Simulation summary

K2Ta4O11 in R-3c | an optimally tuned hybrid with spin-orbit coupling | theoretical electronic band gap 5.2 eV
cesium zirconium iodide Cs3Zr2I9 in P63/mmc, No. 194 | HSE | theoretical electronic band gap 1.2 eV
SbAsSe3 in Pnma | r²SCAN+rVV10 | theoretical electronic band gap 0.6 eV
CrHoO4Cl in C2/m, No. 12 | DD-r²SCANH (remark: 4f levels left out) | theoretical electronic band gap 3.3 eV
lithium aluminum oxide LiAlO2 in P41212, No. 92 | HSE | theoretical electronic band gap 6.5 eV
Al3BC3 in P63/mmc, No. 194 | HSE | theoretical electronic band gap 2.6 eV
OsCd16Hg15O16Se16 in P1, No. 1 | HSE | theoretical electronic band gap 0.0 eV
gallium vanadium oxide GaV3O9 in P21/m, No. 11 | HSE | theoretical electronic band gap 1.7 eV